First-principles data

Task: estimate the r2SCAN + a Boltzmann size-effect model result for LiRh₃ [Imm2, orthorhombic] (single-crystalline, (010) top surface, I ∥ [100], specularity parameter p = 0 at all surfaces) (remark: not checked against measurements; its bulk resistivity comes from a calculation that missed its lab check).
Answer: thin-film resistivity at 295 K (5 nm thick) 9.58 μΩ cm, thin-film resistivity at 295 K (10 nm thick) 8.52 μΩ cm and thin-film resistivity at 295 K (20 nm thick) 7.96 μΩ cm

Task: estimate the DFT-PBEsol result for the (701) face of W (tungsten) [Im-3m, cubic] (vicinal to (100), no surface reconstruction) (remark: not checked against measurements).
Answer: surface energy 4.30 J/m²
As measured, W (Im-3m) has a mean surface energy of 2.9 J/m² (crystal-vapour).

Task: estimate the hybrid DFT (HSE06) result for a Ti atom occupying a Zr lattice site next to a Mg atom occupying a Zr lattice site in monoclinic zirconia [P2₁/c, monoclinic] (charge -1, spin 1/2, about C1 symmetry, nucleus: Mg with 6 O at 2.10 to 2.27 Å, part of the defect, 2.17 Å from the atom with the most spin) (remark: this charge is never the stable one).
Answer: quadrupole coupling eQVzz/h of ²⁵Mg -6.19 MHz, field-gradient asymmetry η 0.64, net spin on the atom (in its Voronoi cell) -0.003 electrons, net s spin on the atom (in its PAW sphere) -0.001 electrons and net p spin on the atom (in its PAW sphere) -0.001 electrons

Q: What does r2SCAN+rVV10//rev-vdW-DF2 give for the reaction SiH3CH3* → SiH2CH3* + H* on Si-terminated IrSi(011) (axes b < a < c) precovered with 2.5 CH2CHCH2 per nm² (1.57 nm² cell) (remark: the same calculation in rev-vdW-DF2 missed its lab check on clean surfaces' barriers; any barrier to entering the layer is left out)?
A: The energy of the transition state relative to the gas-phase reactant is -0.11 eV.

Q: What does transition-state theory on r2SCAN+rVV10 give for the reaction Hf-N + H2 → Hf-H + H-N of one molecule with one Hf-N bond in Hf₂Si₂O₅N₂ in non-crystalline form (one representative site, d(Hf–N) = 2.46 Å, attacked Hf bound to 5 O + 3 N, leaving N to 1 Si + 3 Hf, ∠Hf–N–X = 94°, 94°, 127°) (remark: not checked against measurements; a learned potential made the glass; may be several orders of magnitude too high; the search is unsure in glasses with a metal; rough, as the saddle's unstable mode wasn't resolved; a higher saddle may lie on the way; no tunnelling or back reaction)?
A: The log10 of the rate constant in s⁻¹ (once the molecule is beside the bond, 25 °C) is -5.5 and the log10 of the rate per bond in s⁻¹ (in equilibrium with the gas at 1 bar, 25 °C) is -30.6.

Task: estimate the hybrid DFT (HSE06) result for a Zn atom occupying a Ga lattice site next to an In atom occupying a Ga lattice site in GaN (gallium nitride) (charge 0, spin 1/2, about Cs symmetry, nucleus: Ga with 4 N at 1.93 to 1.96 Å, 5.04 Å from the atom with the most spin, mean of 2 alike) (remark: the isotropic part lacks core polarization).
Answer: principal ⁶⁹Ga hyperfine value (smallest in size) -11.7 MHz, principal ⁶⁹Ga hyperfine value (middle in size) -18.5 MHz and principal ⁶⁹Ga hyperfine value (largest in size) -18.7 MHz

Q: What does PBEsol ΔSCF on r2SCAN+rVV10 geometries give for a C atom (bonded to O and 2 C, and to Cu of the surface; C-O 1.44 Å, C-C 1.47 to 1.51 Å, C-surface Cu 2.00 Å) of intact adsorbed hexafluoroacetylacetone (enol) on bare Cu(100) surface (at a coverage of 0.99/nm²) (remark: its lab check passed, but had no case like this)?
A: The core-level C 1s binding energy (from the Fermi level, calibrated to one measured line) is 285.55 eV.

Q: What does TASK give for a regular C-C bond with added 2 H near the interface of SiO₂ on the polar faces of 4H-SiC (model 4) (1.1 Å deep in 4H-SiC, interface 1, Si-face (0001) 4H-SiC/SiO₂) (remark: one site in one model; one charge is only metastable; the passivant doesn't stay bonded at the defect; its depth differs with its charge; the same calculation in HSE06 missed its lab check)?
A: The transition level above valence band of 4H-SiC (+2/0) is -0.08 eV.

Task: estimate the rev-vdW-DF2 result for an ordered monolayer of the phosphonic acid C10H6F17O3P (R-PO(OH)2 → RPO3H* + ½ H2, R = 1H,1H,2H,2H-perfluorodecyl) on bare Ni(111) (3.21 molecules per nm², 1 per cell).
Answer: number of gauche bonds in the tails 0 per cell, mean number of bonds to the surface 2 per molecule and mean bond length from the molecule's O to the surface's Ni 1.97 Å

Q: What does HISS give for interstitial H in amorphous Ga-Zn oxide (Ga:Zn = 1:2) (156-atom sample no. 4, Fermi level at the conduction band minimum, against ½H2) (remark: a learned potential made the glass; not checked against measurements)?
A: The formation energy at the most stable site (charge +1) is -0.49 eV.

Task: estimate the r2SCAN with half a core hole result for an O atom (neighbours Zn at 2.01 Å (which has 4 O), Zn at 2.10 Å (4 O), In at 2.13 Å (4 O), In at 2.28 Å (6 O); 2.85 Å from the defect) at an O vacancy (charge 0; the missing O was bonded to 1 In, 1 Ga and 2 Zn; nearest metals Ga at 1.6 Å, Zn at 1.8 Å, In at 2.2 Å, Zn at 2.6 Å and Ga at 3.5 Å) in low-density a-InGaZnO₄ model with ρ = 5.53 g·cm⁻³ (broadened by 1 eV, energy scale aligned to the experimental peak of ZnO) (remark: not checked against measurements; a learned potential made the glass).
Answer: peak cross-section of the O K-edge absorption (1st of 3 peaks) 1.06 Mb, peak cross-section of the O K-edge absorption (2nd of 3 peaks) 1.00 Mb and peak cross-section of the O K-edge absorption (3rd of 3 peaks) 0.53 Mb

Task: estimate the hybrid DFT (HSE06) result for Mn in an interstitial position in α-silicon nitride (chemical potentials referenced to the elemental phases) (remark: a lower state may be missing; a hybrid suits this metal reservoir poorly; not checked against measurements).
Answer: formation energy with Fermi level at valence band top (charge -3) 19.55 eV

Q: What does PBEsol on HSE06 geometries give for a vanadium atom occupying an In lattice site in bixbyite indium oxide [Ia-3, cubic] (charge 0, spin 1, on the In site with 6 O at a mean 2.19 Å, about C2 symmetry, nucleus: V with 6 O at 2.02 to 2.15 Å, part of the defect and with the most spin)?
A: The net spin on the atom (in its Voronoi cell) is 1.601 electrons.

Task: estimate the r2SCAN+rVV10 result for a cluster of 4 Pd atoms on α-cristobalite SiO₂(101) terminated by 2.4 OSi(CH3)3 and 2.4 OH groups per square nanometer (prior to any reaction with the substrate) (remark: this method missed its lab check; may include a change of the surface itself; an atom lies within the surface; the flat form isn't level).
Answer: energy of the heaped or upright form less the flat-lying form -0.35 eV

Q: What does DFT (r2SCAN) give for an O atom (bonded to 1 In, 2 Ga and 1 Zn; 3.80 Å from the defect) at interstitial H (charge -1; as a hydroxyl; nearest metals Zn at 2.3 Å, Zn at 2.4 Å, In at 2.6 Å, Ga at 2.6 Å and Ga at 2.7 Å) in amorphous multicomponent oxide with In, Ga and Zn cations in a mole ratio of 2:3:1 (remark: such values missed their lab check; a learned potential made the glass; metals trap two of the electrons, and in HSE06 such forms are almost never as stable as charge +1; includes a lasting rearrangement of the glass)?
A: The quadrupole coupling C_Q of ¹⁷O is -1.93 MHz and the field-gradient asymmetry η is 0.76.

Q: What does r2SCAN-D4//ωB97X-D3(BJ) give for the gas-phase ligand exchange MoH(O)2Cl + AlH3 → MoH2(O)2 + AlH2Cl (remark: not checked against measurements; one step's saddle wasn't found in DFT)?
A: The transition-state enthalpy at 298 K (relative to the separated reactants, singlet path, step 1 of 2) is -93.7 kJ/mol.

Task: estimate the r2SCAN+rVV10 result for the etch step *In + *PH2 + HF(g) → *In-F + PH3(g) (HF turning PH2 into PH3; once the site has reacted with 2 HF) on clean InP(110) surface (periodic slab with a lateral area of 1.47 nm²) (remark: not checked against measurements; other bonds change too).
Answer: reaction energy (from the separated reactants to the separated products, at the best site found) -0.16 eV

Task: estimate the harmonic transition-state theory on rev-vdW-DF2 result for the Al(C₂H₅)₃Br* → Al(C₂H₅)₃* + Br* step on Al-terminated D0₂₃-ZrAl₃(110) (remark: this method missed its lab check on barriers).
Answer: log10 of the forward rate constant in s⁻¹ (200 °C) 8.6, log10 of the forward rate constant in s⁻¹ (300 °C) 9.5, log10 of the forward rate constant in s⁻¹ (400 °C) 10.0 and log10 of the backward rate constant in s⁻¹ (300 °C, per site at unit coverages) 5.3

Q: What does HSE06-D3(BJ)//r2SCAN+rVV10 give for the etch reaction CuCl2(s) + 2 CH3SH(g) → Cu(SCH3)2(g) + 2 HCl(g) of CuCl₂ (bulk) [C2/m] (remark: only r2SCAN+rVV10 has a lab check's verdict)?
A: The overall reaction energy per atom removed is 2.24 eV.

Task: estimate the ωB97X-D3(BJ) result for the reactant complex of the gas-phase oxidative addition Ru(tmm)(CO)2 + H2S → RuH(tmm)(SH)(CO)2 (singlet; tmm: trimethylenemethane).
Answer: S-H distance (bond that the reaction breaks) 1.34 Å, S-H Mayer bond order (bond that the reaction breaks) 0.95, Ru-S distance (bond that the reaction forms) 2.38 Å, Ru-S Mayer bond order (bond that the reaction forms) 0.59, Ru-H distance (bond that the reaction forms) 3.09 Å and Ru-H Mayer bond order (bond that the reaction forms) 0.00

Task: estimate the r2SCAN on HSE06 geometries result for a Zn atom occupying a Hf lattice site in HfZrO₄ (HZO) [Pc, monoclinic] (polar orthorhombic phase, Hf and Zr in alternate (001) planes, charge -1, spin 1/2, about C1 symmetry, nucleus: O with 1 Zn at 2.09 Å, 1 Hf at 2.26 Å and 1 Zr at 2.28 Å, with the most spin) (remark: this charge is never the stable one; in a test radical the isotropic part was over 25% off the all-electron value).
Answer: isotropic ¹⁷O hyperfine coupling a -93.9 MHz and axial ¹⁷O hyperfine coupling b (A∥ = a + 2b) -115 MHz

Q: What does RPBE at r2SCAN's lattice give for a B atom occupying a Mg lattice site in MgO (magnesium oxide) (charge -1, C4v symmetry, local vibrational mode: the only one, mainly a stretch of O-B) (remark: its lab check passed, but had no case like this)?
A: The harmonic wavenumber is 977 cm-1.

Q: What does G0W0@ωB97X-D3(BJ)//ωB97X-D3(BJ) give for gaseous AlMe2(OCH2CF3) (name: dimethyl(2,2,2-trifluoroethoxo)aluminium) (remark: not checked against measurements)?
A: The binding energy of occupied level 20 (counted from the highest, with levels of like energy grouped) is 40.9 eV.

Q: What does PBEsol on HSE06 geometries give for Li in an interstitial position next to a monovacancy in Si (silicon) (charge +1, spin 1, about C3v symmetry, nucleus: Si with 4 Si at 2.36 Å, 5.82 Å from the atom with the most spin, mean of 3 alike) (remark: the isotropic part lacks core polarization)?
A: The isotropic ²⁹Si hyperfine coupling a is -3.82 MHz and the axial ²⁹Si hyperfine coupling b (A∥ = a + 2b) is -0.71 MHz.